First-principles data

BN [F-43m, No. 216], migration of the La$_{B}$–V$_{B}$ pair, path: the lowest for long-range travel, charge -3 by r2SCAN (remark: not checked against measurements) → activation energy for migration 4.96 eV, migration volume ΔV$_{m}$ = ∂E$_{m}$/∂P 0.3 Å^3, biaxial strain sensitivity of the activation energy for migration, (001) plane, tension positive, signed minimum over orientations -138 meV/%, highest slope of migration energy vs. tensile biaxial strain in the (001) plane among hop orientations 196 meV/%, lower limit over orientations of the slope of hopping barrier versus tensile strain, uniaxial loading along [110] -152 meV/%, maximum strain derivative of the migration barrier over orientations, uniaxial stress along [110] (tensile strain positive) 186 meV/%
alpha-SnO, K–H defect pair (K$_{Sn}$–H$_{i}$), charge 0, C1 but nearly Cs symmetry, local vibrational mode: the highest of 3, mainly a stretch of O-H by HSE06 at r²SCAN's lattice (remark: the structure may be metastable in r2SCAN) → harmonic frequency ω 3489 cm^-1